[DFT (PBEsol)] rhombohedral ScInS2(11-20) slab (R-3m), 7.4 Å slab: surface energy = 0.65 J/m2